orthorhombic ErPt3Al5 (space group Pnma) by r2SCAN -> electrons per atom (filled shells, Er 5d) 2.0, band centre from the Fermi level (filled shells, Er 5d) -2.81 eV, electrons per atom (filled shells, Pt 5d) 9.0, band centre from the Fermi level (filled shells, Pt 5d) -4.40 eV, electrons per atom (filled shells, Al 3p) 2.2, band centre from the Fermi level (filled shells, Al 3p) -4.15 eV
hexagonal CsLaTe2 (space group P6_3/mmc) by r²SCAN+rVV10 -> energy above hull 0.0 meV/atom, cohesive energy 4.26 eV/atom, density 5.12 g/cm³, formation energy with spin-orbit coupling -1.755 eV/atom
triclinic C12H10Cd2N16 (space group P-1) by r²SCAN+rVV10 -> mean Bader charge (Cd) 1.30 e, mean Bader charge (C) 0.30 e, mean Bader charge (N) -0.45 e, mean Bader charge (H) 0.10 e
orthorhombic Ta2Ru3Pt3 (space group Pmmm) by r2SCAN -> colour CIELAB (L*) 82, colour CIELAB (a*) -1, colour CIELAB (b*) 0.00, colour CIELAB (C*) 1
Nb3Te2Se4 (space group P3m1) by r²SCAN+rVV10 -> electrons per atom (filled shells, Nb 4d) 4.1, band centre from the Fermi level (filled shells, Nb 4d) -2.68 eV, electrons per atom (filled shells, Te 5s) 1.8, band centre from the Fermi level (filled shells, Te 5s) -11.00 eV, electrons per atom (filled shells, Te 5p) 4.1, band centre from the Fermi level (filled shells, Te 5p) -2.67 eV
La2Ir7 (space group R-3m) by r2SCAN -> interband ε2 (0.5 eV) 125, interband ε2 (0.75 eV) 64, interband ε2 (1 eV) 49, interband ε2 (1.25 eV) 43, interband ε2 (1.5 eV) 43, interband ε2 (2 eV) 32
tetragonal ZnNi2O4 (space group I4_1/amd) by r²SCAN+U shifted to the HSE06 gap -> computed onset above band gap 0.36 eV, onset of direct absorption at 10 per μm 2.12 eV, direct absorption at 589 nm 8.4 per μm, efficiency of an ideal solar cell 0.5 μm thick by direct absorption 17.9 %
Rb2PtCl6 (space group Fm-3m) by HSE06 -> computed least direct gap 3.16 eV, computed band gap with spin-orbit coupling 3.03 eV, computed least direct gap with spin-orbit coupling 3.03 eV